Q: What does B3LYP-D4/C-PCM give for transition state 3 of the Hf(OH)₃-OHf(OH)₃ + HF₂⁻ reaction in water (Hf–O scission pathway, cluster model of HfO₂) (3 further explicit waters, etchant at 1 mol/L, a path on which the metal first binds the new group; at this point: Hf-F forms)?
A: The Hf-O distance (bond to the leaving group) is 2.171 Å, the magnitude of the imaginary frequency is 87 cm-1, the Hf-F distance (forming bond) is 2.919 Å and the angle between the forming bond and the bond to the leaving group is 60 degrees.

Q: What does ωB97X-D3(BJ) give for the reactant complex of the gas-phase reaction Hf(CH3O)3Cp + SiH(OSiH3)3 → Hf(Si(OSiH3)3)(CH3O)2Cp + CH3OH (singlet; second reactant: a molecular model of a hydride; surface modeled: silica)?
A: The Hf-O distance (bond that the reaction breaks) is 1.97 Å, the Hf-O Mayer bond order (bond that the reaction breaks) is 0.88, the H-Si distance (bond that the reaction breaks) is 1.47 Å, the H-Si Mayer bond order (bond that the reaction breaks) is 0.97, the Hf-Si distance (bond that the reaction forms) is 3.41 Å and the Hf-Si Mayer bond order (bond that the reaction forms) is 0.00.

Task: estimate the B3LYP-D4/C-PCM result for water-solvated Hf(OH)₃-OAl(OH)₂(H₂O) (unreacted, with the bond to be attacked shown as a dash).
Answer: Hf-O distance (bond to the leaving group) 1.938 Å

Q: What does B3LYP-D4/C-PCM give for the second transition state in the aqueous cleavage of the Hf-O bond of Hf(OH)3-OHf(OH)3 (a cluster model of HfO2) by H2O2 (keeping its O-O bond) (3 further explicit waters, etchant at 1 mol/L, a path on which the metal first binds the new group; at this point: H transfer)?
A: The Hf-O distance (bond to the leaving group) is 2.190 Å and the magnitude of the imaginary frequency is 346 cm-1.

Task: estimate the ωB97X-D3(BJ) result for a ligand-exchange intermediate for Hf(CH₃O)₄(g) + AlH₃(g) → HfH(CH₃O)₃(g) + AlH₂(CH₃O)(g) (2S+1 = 1, both reactant-side and product-side bonds present).
Answer: Hf-O distance (bond that the reaction breaks) 2.12 Å, Hf-O Mayer bond order (bond that the reaction breaks) 0.53, Al-H distance (bond that the reaction breaks) 1.66 Å, Al-H Mayer bond order (bond that the reaction breaks) 0.63, Hf-H distance (bond that the reaction forms) 2.14 Å and Hf-H Mayer bond order (bond that the reaction forms) 0.30

Task: estimate the B3LYP-D4/C-PCM result for the first transition state in the aqueous cleavage of the Hf-O bond of Hf(OH)3-OAl(OH)2(H2O) (a cluster model of doped or mixed HfO2) by H2O2 (keeping its O-O bond) (3 further explicit waters, etchant at 1 mol/L, a path on which the metal first binds the new group; at this point: Hf-O forms).
Answer: Hf-O distance (bond to the leaving group) 2.173 Å, magnitude of the imaginary frequency 99 cm-1, Hf-O distance (forming bond) 3.496 Å and angle between the forming bond and the bond to the leaving group 79 degrees

Task: estimate the B3LYP-D4/C-PCM result for the transition state in the aqueous cleavage of the Hf-O bond of Hf(OH)3-OAl(OH)2(H2O) (a cluster model of doped or mixed HfO2) by water (3 further explicit waters, in pure water, hydrolysis; at this point: Hf-O breaks).
Answer: Hf-O distance (bond to the leaving group) 3.220 Å and magnitude of the imaginary frequency 106 cm-1

Q: What does B3LYP-D4/C-PCM give for the second intermediate in the aqueous cleavage of the Hf-O bond of Hf(OH)3-OHf(OH)3 (a cluster model of HfO2) by H2PO4⁻ (3 further explicit waters, etchant at 1 mol/L, a path on which the metal first binds the new group; at this point: with the bond whole and a new group other than water on the metal)?
A: The Hf-O distance (bond to the leaving group) is 1.997 Å.

Q: What does ωB97X-D3(BJ) give for the reactant complex of the gas-phase reaction Hf(CH3O)3Cp + cyclo[OSiH2OSiH2OSiH2] → Hf(OSiH2OSiH2OSiH2OCH3)(CH3O)2Cp (singlet; second reactant: a molecular model of a siloxane ring of three Si; surface modeled: silica)?
A: The Hf-O distance (bond that the reaction breaks) is 2.04 Å, the Hf-O Mayer bond order (bond that the reaction breaks) is 0.69, the Si-O distance (bond that the reaction breaks) is 1.71 Å, the Si-O Mayer bond order (bond that the reaction breaks) is 0.86, the Hf-O distance (bond that the reaction forms) is 2.23 Å and the Hf-O Mayer bond order (bond that the reaction forms) is 0.35.

Q: What does B3LYP-D4/C-PCM give for the second transition state in the aqueous cleavage of the Hf-O bond of HfF3-OSi(OH)3 (a cluster model of a silicate of Hf) by HF (3 further explicit waters, etchant at 1 mol/L, a path on which the metal first binds the new group; at this point: H transfer)?
A: The Hf-O distance (bond to the leaving group) is 2.061 Å and the magnitude of the imaginary frequency is 52 cm-1.

Q: What does B3LYP-D4/C-PCM give for the first transition state in the aqueous cleavage of the Hf-O bond of Hf(OH)3-OY(OH)2(H2O) (a cluster model of doped or mixed HfO2) by HCl (3 further explicit waters, etchant at 1 mol/L, its parts already together, a path on which the metal first binds the new group; at this point: Hf-Cl forms)?
A: The Hf-O distance (bond to the leaving group) is 2.166 Å, the magnitude of the imaginary frequency is 124 cm-1, the Hf-Cl distance (forming bond) is 3.170 Å and the angle between the forming bond and the bond to the leaving group is 79 degrees.

Q: What does ωB97X-D3(BJ) give for the transition state of the gas-phase reaction Hf(MeCp)2(CH3)2 + HOSiH2OSiH2OH → Hf(OSiH2OSiH2OH)(MeCp)(CH3)2 + MeCpH (singlet path, step 1 of 2; path: direct proton transfer from the second OH; second reactant: a molecular model of a pair of neighbouring silanols; surface modeled: silica; MeCpH: 1-methylcyclopentadiene)?
A: The Hf-O distance (bond that the reaction forms) is 2.39 Å, the Hf-O Mayer bond order (bond that the reaction forms) is 0.35, the H-C distance (bond that the reaction forms) is 1.33 Å, the H-C Mayer bond order (bond that the reaction forms) is 0.55, the H-O distance (bond that the reaction forms) is 3.26 Å and the H-O Mayer bond order (bond that the reaction forms) is 0.00.

Task: estimate the ωB97X-D3(BJ) result for the gas-phase reaction Hf(CH3O)3Cp + HOSiH2OSiH2OH → Hf(OSiH2OSiH2OH)(CH3O)2Cp + CH3OH (second reactant: a molecular model of a pair of neighbouring silanols; surface modeled: silica) (remark: the new group bends back onto the metal, which a surface may not allow).
Answer: Hf-O distance (new bond in the first product) 2.00 Å, Hf-O Mayer bond order (new bond in the first product) 0.86, H-O distance (new bond in the first product) 0.98 Å, H-O Mayer bond order (new bond in the first product) 0.85 and Hirshfeld charge on the Hf in the first product 0.72 e

Q: What does ωB97X-D3(BJ) give for the gas-phase reaction Hf(CH3O)(MeCp)2(CH3) + cyclo[NHSiH2NHSiH2] → Hf(NHSiH2NHSiH2OCH3)(MeCp)2(CH3) (second reactant: a molecular model of a silazane ring of two Si; surface modeled: silicon nitride)?
A: The Hf-O distance (broken bond, in the product) is 4.09 Å, the Hf-O Mayer bond order (broken bond, in the product) is 0.00, the Hf-N distance (new bond in the product) is 2.09 Å, the Hf-N Mayer bond order (new bond in the product) is 0.98, the Si-O distance (new bond in the product) is 1.65 Å and the Si-O Mayer bond order (new bond in the product) is 1.10.

Task: estimate the ωB97X-D3(BJ) result for the gas-phase reaction Hf(CH3O)3Cp + C6H5OH → Hf(OC6H5)(CH3O)3 + CpH (second reactant: a molecular model of a phenolic hydroxyl; surface modeled: an oxidised carbon mask, or a resist).
Answer: Hf-O distance (new bond in the first product) 1.96 Å, Hf-O Mayer bond order (new bond in the first product) 0.89, Hirshfeld charge on the Hf in the first product 0.89 e, H-C distance (new bond in the second product) 1.11 Å and H-C Mayer bond order (new bond in the second product) 0.92

Task: estimate the PBE0-D3(BJ) result for gaseous Hf(OMe)3(OEt).
Answer: Hf-O distance (centre to ligand) 1.916 Å, intrinsic atomic orbital charge on the central Hf 1.57 e and Bader charge on the central Hf 2.69 e

Q: What does B3LYP-D4/C-PCM give for the first intermediate in the aqueous cleavage of the Hf-O bond of Hf(OH)3-OY(OH)2(H2O) (a cluster model of doped or mixed HfO2) by HF with H3O⁺ (3 further explicit waters, etchant at 1 mol/L, its parts already together, a path on which the metal first binds the new group; at this point: with the bond whole and a new group other than water on the metal)?
A: The Hf-O distance (bond to the leaving group) is 2.156 Å, the Hf-F distance (new bond) is 2.023 Å and the angle between the new bond and the bond to the leaving group is 88 degrees.

Task: estimate the ωB97X-D3(BJ) result for gaseous HfOBr (name: bromooxohafnium).
Answer: Hf-O distance 1.735 Å, Hf-Br distance 2.498 Å and Br-Hf-O angle 113 degrees

Task: estimate the B3LYP-D4/C-PCM result for the third transition state in the aqueous cleavage of the Hf-O bond of Hf(OH)2F-OHf(OH)3 (a cluster model of HfO2) by H3PO4 (3 further explicit waters, etchant at 1 mol/L, a path on which the metal first binds the new group; at this point: Hf-O breaks).
Answer: Hf-O distance (bond to the leaving group) 3.110 Å and magnitude of the imaginary frequency 111 cm-1

Task: estimate the ωB97X-D3(BJ) result for gaseous HfOCl⁺ (singlet, cation of: chlorooxohafnium).
Answer: Hf-O distance 1.701 Å, Hf-Cl distance 2.275 Å and Cl-Hf-O angle 108 degrees

Task: estimate the ωB97X-D3(BJ) result for the reactant complex of the gas-phase reaction Hf(CH3O)3Cp + HOSiH2OSiH2OH → Hf(OSiH2OSiH2OH)(CH3O)2Cp + CH3OH (singlet; second reactant: a molecular model of a pair of neighbouring silanols; surface modeled: silica).
Answer: Hf-O distance (bond that the reaction breaks) 1.95 Å, Hf-O Mayer bond order (bond that the reaction breaks) 1.04, H-O distance (bond that the reaction breaks) 0.97 Å, H-O Mayer bond order (bond that the reaction breaks) 0.91, Hf-O distance (bond that the reaction forms) 2.24 Å and Hf-O Mayer bond order (bond that the reaction forms) 0.35

Q: What does B3LYP-D4/C-PCM give for transition state 3 of the Hf(OH)₃-OHf(OH)₃ + H₂PO₄⁻ reaction in water (Hf–O scission pathway, cluster model of HfO₂) (3 further explicit waters, etchant at 1 mol/L, a path on which the metal first binds the new group; at this point: 2 H transfers)?
A: The Hf-O distance (bond to the leaving group) is 2.122 Å and the magnitude of the imaginary frequency is 600 cm-1.

Q: What does B3LYP-D4/C-PCM give for the second intermediate in the aqueous cleavage of the Hf-O bond of HfF3-OSi(OH)3 (a cluster model of a silicate of Hf) by HF (3 further explicit waters, etchant at 1 mol/L, a path on which the metal first binds the new group; at this point: with the bond whole and a new group other than water on the metal)?
A: The Hf-O distance (bond to the leaving group) is 2.053 Å.

Task: estimate the ωB97X-D3(BJ) result for gaseous Hf(OiPr)2⁻ (doublet, anion of: diisopropoxohafnium).
Answer: Hf-O distance (center to ligand) 1.983 Å and O-Hf-O angle 178 degrees